Simulation summary

* LaMgCu4Al2 (R-3m): r2SCAN meta-GGA width of the energy range where the principal components of Re ε differ in sign 0.00 eV, average interband contribution to Im(ε) in the 800–2500 nm range 33
* Ca2MgAu7 (P-4m2): r2SCAN meta-GGA width of the energy range where the principal components of Re ε differ in sign 0.00 eV, average interband contribution to Im(ε) in the 800–2500 nm range 36
* Pt5B2 (C2/c): r2SCAN meta-GGA width of the energy range where the principal components of Re ε differ in sign 0.00 eV, average interband contribution to Im(ε) in the 800–2500 nm range 51
* Mg6CuAg (I4/mmm): r2SCAN meta-GGA width of the energy range where the principal components of Re ε differ in sign 0.00 eV, average interband contribution to Im(ε) in the 800–2500 nm range 42
* Sc3Ni2Au (P4/mmm): r2SCAN meta-GGA width of the energy range where the principal components of Re ε differ in sign 0.00 eV, average interband contribution to Im(ε) in the 800–2500 nm range 13
* Ti6Si2P (P-62m): r2SCAN meta-GGA width of the energy range where the principal components of Re ε differ in sign 0.00 eV, average interband contribution to Im(ε) in the 800–2500 nm range 43
* Pt2GaSb (P-6m2): r2SCAN meta-GGA width of the energy range where the principal components of Re ε differ in sign 0.00 eV, average interband contribution to Im(ε) in the 800–2500 nm range 18
* Sr2Pd3Ga4Ge (P-4m2): r2SCAN meta-GGA width of the energy range where the principal components of Re ε differ in sign 0.00 eV, average interband contribution to Im(ε) in the 800–2500 nm range 41
* HfTiZnC (R3m): r2SCAN meta-GGA width of the energy range where the principal components of Re ε differ in sign 0.00 eV, average interband contribution to Im(ε) in the 800–2500 nm range 29
* Fe2Zn (P-3m1): r2SCAN meta-GGA width of the energy range where the principal components of Re ε differ in sign 0.00 eV, average interband contribution to Im(ε) in the 800–2500 nm range 16
* LiY2Te3 (Immm): r2SCAN+rVV10 width of the energy range where the principal components of Re ε differ in sign 0.00 eV, average interband contribution to Im(ε) in the 800–2500 nm range 1.5
* PdZn15 (P-6m2): r2SCAN meta-GGA width of the energy range where the principal components of Re ε differ in sign 0.00 eV, average interband contribution to Im(ε) in the 800–2500 nm range 38
* ThMgZn (P-62m): r2SCAN meta-GGA width of the energy range where the principal components of Re ε differ in sign 0.00 eV, average interband contribution to Im(ε) in the 800–2500 nm range 62
* Ba3Ag4Sn4 (Immm): r2SCAN meta-GGA width of the energy range where the principal components of Re ε differ in sign 0.00 eV, average interband contribution to Im(ε) in the 800–2500 nm range 21
* SrMg2ZnIn (I4mm): r2SCAN meta-GGA width of the energy range where the principal components of Re ε differ in sign 0.00 eV, average interband contribution to Im(ε) in the 800–2500 nm range 17
* Li2Mg8Ni (C2/m): r2SCAN meta-GGA width of the energy range where the principal components of Re ε differ in sign 0.00 eV, average interband contribution to Im(ε) in the 800–2500 nm range 31
* Pd2InGa (P63/mmc): r2SCAN meta-GGA width of the energy range where the principal components of Re ε differ in sign 0.00 eV, average interband contribution to Im(ε) in the 800–2500 nm range 27
* CaIrPdSn2 (P4/nmm): r2SCAN meta-GGA width of the energy range where the principal components of Re ε differ in sign 0.00 eV, average interband contribution to Im(ε) in the 800–2500 nm range 41
* Cu2NiSi (I-4m2): r2SCAN meta-GGA width of the energy range where the principal components of Re ε differ in sign 0.00 eV, average interband contribution to Im(ε) in the 800–2500 nm range 16
* Y2RhPd (P4/mmm): r2SCAN meta-GGA width of the energy range where the principal components of Re ε differ in sign 0.00 eV, average interband contribution to Im(ε) in the 800–2500 nm range 25
* YAg4Al8 (I4/mmm): r2SCAN meta-GGA width of the energy range where the principal components of Re ε differ in sign 0.00 eV, average interband contribution to Im(ε) in the 800–2500 nm range 52
* Ba2Ag6ZnGa (R-3m): r2SCAN meta-GGA width of the energy range where the principal components of Re ε differ in sign 0.00 eV, average interband contribution to Im(ε) in the 800–2500 nm range 35
* YZnSi (P-6m2): r2SCAN meta-GGA width of the energy range where the principal components of Re ε differ in sign 0.00 eV, average interband contribution to Im(ε) in the 800–2500 nm range 7.4
* SrMgIn6 (Amm2): r2SCAN meta-GGA width of the energy range where the principal components of Re ε differ in sign 0.00 eV, average interband contribution to Im(ε) in the 800–2500 nm range 69